Simulation summary

bixbyite In₂O₃ (Ia3̄), Zr-on-In substitution neighboring an In vacancy / DFT-r2SCAN / binding energy ((Zr_In–V_In)[-2] from Zr_In[+1] + V_In[-3], positive = bound) 1.56 eV
ordered Cd₀.₅Zn₀.₅S (P4̄m2), Cd vacancy / r²SCAN with HSE06 band edges (remark: further charges may be stable) / unpaired electron number in the q = +2 state 0.00 / unpaired electron number in the q = 0 state 0.00 / unpaired electron number in the q = -1 state 1 / unpaired electron number in the q = -2 state 0.00
InP, Be-on-In substitution neighboring a Be-on-In substitution / DFT-r2SCAN / lowest obtained energy ΔE_min at 5.91 Å defect spacing and charge -2, measured from the closest-pair configuration -0.18 eV
chalcopyrite As₂BeSi, P-on-Si substitution, at the defect's most favorable μ limit / r²SCAN with HSE06 band edges / formation energy E_f of the defect with charge +1 for a Fermi level at the top of the valence band 0.22 eV / formation energy E_f of the defect with charge 0 for a Fermi level at the top of the valence band 1.49 eV / formation energy E_f of the defect with charge -1 for a Fermi level at the top of the valence band 3.15 eV
GaSe (R-3m) / DFT-HSE06 / calculated bandgap in the monolayer limit 2.82 eV
chalcopyrite MgSb₂Sn, (110) slab, MgSb2Sn-terminated, with MgSb2Sn beneath / r²SCAN+rVV10 / surface energy per unit area 0.61 J m⁻²
CoFe₇ (Immm), neutral Co vacancy, Co-rich limit / DFT-r2SCAN / unrelaxed defect formation energy 2.90 eV / change in net magnetisation -1 Bohr magnetons
MgZn2Te3 (Cc), interstitial Zn / DFT-HSE06 (remark: further charges may be stable) / (0/+2) CTL above the VBM 1.32 eV / (0/+2) CTL below the CBM 1.27 eV